r²SCAN gives InCuBa<sub>2</sub>S<sub>4</sub> (space group P2<sub>1</sub>/c) a formation energy from the elements of -1.51 eV/atom. PBEsol predicts that the (010) Ru<sub>2</sub>Fe<sub>3</sub>Nb<sub>2</sub>Ti<sub>3</sub>Sb<sub>5</sub> surface (space group Imm2) has a surface energy of 1.79 J m-2. Measurements on Cs2Te (Pnma) find a band gap of 3.3 eV. r²SCAN predicts that dicesium telluride (space group P-3m1) has a computed band gap E<sub>g</sub> of 1.98 eV. r²SCAN gives Nb<sub>2</sub>TaNaN<sub>4</sub> (space group Pmma) a net spin moment of 0.00 Bohr magnetons per atom.